## KLaPuBr₆ (P3̄1c)
r2SCAN+rVV10 shifted to the HSE06 gap results
refractive index at 589 nm (across c): 1.92
refractive index at 589 nm (along c): 1.79